DFT results

We ran RPBE at r2SCAN's lattice on the As-S pair (As(Si)–S(C)) in 4H-SiC (polytype 4H, total charge Q = +1, local symmetry C_3v) and found that its mean distance from S to 3 Si neighbours (for the defect's S) is 2.148 Å.

We ran r2SCAN+rVV10 on a gain peak (mostly the O-H stretch of OH bonded to Si) in the infrared difference spectrum (after less before, reacting groups only, field normal to the surface, 20 cm-1 line width) of the step O-H* + O-MoOCl3* → (O)2MoOCl2* + HCl (earlier: MoOCl4 binds at O-H and loses Cl as HCl) on amorphous SiO2 with a surface OH density of 4.1 nm⁻² (slab model with a cell area of 1.5 nm²) (remark: not checked against measurements; one small patch, and a learned potential made the glass; the product may have lower forms) and found that its infrared intensity gained (per cell, as that of one line of the same height) is 44 km/mol.

We ran ωB97M-V//r2SCAN+rVV10 on the reaction H2(g) + Cl* → H* + HCl(g) (exchange with a surface group; the molecule's H atom bonds to the surface group's Cl atom, and the rest of the molecule stays on the surface) at a surface Al atom on otherwise bare AlSb(110) (neighbouring Sb atom carrying H, lateral cell area 1.61 nm²) (remark: not checked against measurements) and found that its activation barrier (from the start of the path) is 2.05 eV, its transition-state energy (relative to the separated reactants) is 1.89 eV and its overall barrier (largest rise from any state to a later one, desorption included) is 2.05 eV.

We ran LAK on r2SCAN geometries on an O atom (bonded to 3 In at 2.05 to 2.15 Å) in a-In-Ga-O (cation ratio In:Ga = 2:1) (melt-quench model no. 7, without defects) (remark: such values missed their lab check; a learned potential made the glass) and found that its quadrupole coupling C_Q of ¹⁷O is 3.40 MHz.

We ran rev-vdW-DF2 on the band of the umbrella of CH3 bonded to Ga (mixed with the umbrella of CH3 bonded to two Zn; one mode per cell) at the reacting site after the step AlMe2* → AlMe* + Me* (earlier: AlMe3 monomer dissociates at its bond to Me) on adsorbate-free amorphous InGaZnO4 (slab model with a cell area of 1.2 nm²) (remark: not checked against measurements; one small patch, and a learned potential made the glass; the product may have lower forms) and found that its infrared intensity (per cell, field normal to the surface) is 2.9 km/mol.

We ran ωB97M-V//r2SCAN+rVV10 on acetylacetone (enol) adsorbed on bare diamond(100), with symmetric dimers (2×1) (non-dissociative adsorption, θ = 0.99 nm⁻²) (remark: the same calculation in r2SCAN+rVV10 missed its lab check; at best metastable, as a reacted form is lower in r2SCAN+rVV10) and found that its adsorption energy (negative if bound) is -5.75 eV.

When silver interstitial in amorphous Al3O3N (in the +1 charge state, mean over the most stable site of each cell) is calculated with r²SCAN (remark: this method missed its lab check; a learned potential made the glass), the distance from Ag to its nearest atom is 2.21 Å.

We ran RPBE//rev-vdW-DF2 on the reaction CO* → C* + O* on Si-terminated tetragonal WSi2(112) precovered with 9.6 CO per nm² (periodic surface cell of 1.24 square nanometres) (remark: the surface itself rearranges; an adsorbed state may be short-lived; the layer has a lower arrangement that the search missed; the search may have missed a lower arrangement of the layer; may include a further rebuilding of the surface; the layer is metastable; the reactant is unbound in this method, so this means little) and found that its activation barrier from the adsorbed reactant is 1.58 eV.